DFT results

When the band of the antisymmetric Mo-O stretch of O bonded to Mo (one mode per cell) at the reacting site after the step Si-H* + MoO2Cl2 → Si-MoO2Cl* + HCl on Si(110) with a full monolayer of H in on-top sites (cell area 1.3 nm²) is calculated with r2SCAN+rVV10 (remark: the product may have lower forms), the mean length of the stretching bonds is 1.685 Å and the Cartesian force constant between the bond's two atoms (along the bond) is 48.9 eV/Å².
We ran rev-vdW-DF2 on the band of the Si-O stretch of OH bonded to Si (mixed with the bend of OH bonded to Si; motion of the slab's own bonds; 5 modes per cell) at the reacting site before the step O-H* + Hf(OMe)4 → O-Hf(OMe)3* + MeOH on α-cristobalite SiO₂(101) with a single-silanol density of 4.9 nm⁻² (cell area 1.6 nm²) and found that its mean length of the stretching bonds is 1.645 Å.